Simulation summary

1. Ag6 F12 Sn1 (space group R-3, rhombohedral): r2SCAN meta-GGA Ag-site μ_spin magnitude (incl. SOC) 0.21 μB, total ms (with SOC) 1.94 μB per formula unit
2. Au1 Ge1 La2 (space group Fm-3m, cubic): r2SCAN meta-GGA minimum La–Au interatomic distance 3.27 Å, minimum La–Ge interatomic distance 3.27 Å